Computed values

Q: What does AM05 give for ordered Al0.75In0.25P0.5As0.5 (space group Fmm2) (remark: doubtful: it includes the strain energy of another functional's geometry)?
A: The formation energy is -0.39 eV/atom.

Q: What does r²SCAN+D3(BJ) give for a 2D slab of 2H-tin disulfide (space group P-3m1) (1-layer-thick film) (remark: doubtful: it includes the strain energy of another functional's geometry)?
A: The formation energy is -0.54 eV/atom.

Q: What does WC give for B4 Nb1 V1 (space group Immm) (remark: doubtful: it includes the strain energy of another functional's geometry)?
A: The formation energy is -0.78 eV/atom.

Q: What does DFT-LDA give for S2 Ta1 Te2 W1 (space group Cm) (remark: doubtful: it includes the strain energy of another functional's geometry)?
A: The formation energy is -0.62 eV/atom.

Task: estimate the GGA-PBE result for hexagonal lanthanum oxide (space group P-3m1) (remark: doubtful: it includes the strain energy of another functional's geometry).
Answer: formation energy -3.44 eV/atom
Experimentally, La2O3 (P-3m1) has a formation enthalpy of -1793.7 kJ/mol, or -3.7181 eV/atom (A-type hexagonal).

Q: What does GGA-PBEsol give for K1 Mg1 Sb1 (space group P6_3mc)?
A: The formation energy is -0.38 eV/atom.

Q: What does PET-OMat-S (machine-learned potential) give for MnZn3 (space group P63/mmc)?
A: The formation energy is -0.03 eV/atom.

Task: estimate the SCAN result for ordered Hf0.5Zr0.5GeO4 (space group I-4m2).
Answer: formation energy -2.84 eV/atom

Task: estimate the MACE-MPA-0 (machine-learned potential) result for Co6Pd (space group C2/m).
Answer: formation energy 0.06 eV/atom

Q: What does PBE+D3 give for Al1 Cd1 In1 O4 (space group R3m) (remark: doubtful: it includes the strain energy of another functional's geometry)?
A: The formation energy is -1.92 eV/atom.

Q: What does PET-OMat-S+D3(BJ) (machine-learned potential) give for a 2D slab of ordered In0.5Ga0.5Se (space group P3m1) (1-layer-thick film)?
A: The formation energy is -0.44 eV/atom.

Task: estimate the PET-OMat-S (machine-learned potential) result for C5 Ge1 Pb1 Si4 Sn1 (space group Cm).
Answer: formation energy 0.41 eV/atom

Task: estimate the r²SCAN result for C2 Si2 Sn1 Ta1 (space group P3m1).
Answer: formation energy 0.19 eV/atom

Q: What does WC give for K1 P2 (space group Fd-3m) (remark: doubtful: it includes the strain energy of another functional's geometry)?
A: The formation energy is 0.05 eV/atom.

Task: estimate the GGA-PBEsol result for Fe4 Ni1 (space group C2/m).
Answer: formation energy 0.03 eV/atom

Task: estimate the PET-OMAD-S+D3(BJ) (machine-learned potential) result for Cd2 Hg1 Se3 Te3 Zn3 (space group P31m).
Answer: formation energy -0.30 eV/atom

Q: What does MACE-MPA-0 (machine-learned potential) give for In2Ga2As3Sb (space group R3m)?
A: The formation energy is -0.23 eV/atom.

Task: estimate the PET-MAD-S 1.6 (machine-learned potential) result for Al4 Ga1 In1 N6 (space group Pm).
Answer: formation energy -1.18 eV/atom

Q: What does GGA-PBEsol give for C5 Ge3 Pb2 Si4 Sn2 (space group Pm)?
A: The formation energy is 0.59 eV/atom.

Q: What does r²SCAN give for Bi3 Ca8 O2 Sb1 (space group Amm2)?
A: The formation energy is -1.77 eV/atom.

Q: What does PET-OMAD-S+D3(BJ) (machine-learned potential) give for ordered YSc1.5In0.5N3 (space group Cm)?
A: The formation energy is -1.73 eV/atom.

Q: What does GGA-PBEsol give for C3 Nb1 Ta2 (space group P-3m1)?
A: The formation energy is -0.66 eV/atom.

Task: estimate the revTPSS result for Hf1 O8 W3 (space group P1) (remark: doubtful: it includes the strain energy of another functional's geometry).
Answer: formation energy -1.97 eV/atom

Task: estimate the GGA-PBE result for ordered Si2.5Ge0.5C2 (space group I-4).
Answer: formation energy 0.03 eV/atom

Q: What does r²SCAN give for rutile WO2 (space group P42/mnm)?
A: The formation energy is -2.01 eV/atom.
In the lab, WO2 (monoclinic, P21/c) shows a formation enthalpy of -589.5 kJ/mol (298 K).

Task: estimate the PET-OMat-S+D3(BJ) (machine-learned potential) result for ordered Sc0.8In0.2N (space group I4/mmm).
Answer: formation energy -1.66 eV/atom

Q: What does GGA-PBE give for F6 K1 Ti1 Tl1 (space group P3m1)?
A: The formation energy is -2.99 eV/atom.

Q: What does GGA-PBEsol give for Ba1 Cu1 O3 (space group P6_3/mmc)?
A: The formation energy is -1.36 eV/atom.

Task: estimate the GGA-PBEsol result for RhSn (space group P213).
Answer: formation energy -0.50 eV/atom

Task: estimate the PET-OMat-S (machine-learned potential) result for Mg3 Pb2 Se6 Sn1 (space group C2/m).
Answer: formation energy -0.84 eV/atom

Q: What does vdW-DF-cx give for a 2D slab of ordered Zr0.5Ti0.5Se0.5S2.5 (space group Pm) (1-layer-thick film) (remark: doubtful: it includes the strain energy of another functional's geometry)?
A: The formation energy is -1.19 eV/atom.

Task: estimate the GGA-PBE result for NaLaO2 (space group I41/amd).
Answer: formation energy -2.66 eV/atom